* Bi2Pt2O7 (Fd-3m, no. 227): r2SCAN bulk modulus B 199 GPa
* Ti6Os5Cd (P4/mmm): PBEsol bulk modulus B 214 GPa
* HfTi2N3 (Immm, no. 71): r2SCAN bulk modulus B 280 GPa
* TlCdAsSe3 (Pmn21): r2SCAN+rVV10 bulk modulus B 21 GPa
* CaV2O4 (P-1): r2SCAN+U bulk modulus B 131 GPa
* ThSn2N (P4/nmm, no. 129): r2SCAN+rVV10 bulk modulus B 79 GPa
* K2CuVSe2S2 (Fdd2, no. 43): r2SCAN bulk modulus B 22 GPa
* MnCo3 (Fm-3m, no. 225): r2SCAN bulk modulus B 186 GPa
* Cs8Cd9Te15 (Cm, no. 8): r2SCAN+rVV10 bulk modulus B 18 GPa
* Ga2CN (P-4m2, no. 115): r2SCAN bulk modulus B 167 GPa
* Zn8Al16O31 (R3m, no. 160): r2SCAN bulk modulus B 201 GPa
* ZnN2O2F4 (P21/c): r2SCAN+rVV10 bulk modulus B 37 GPa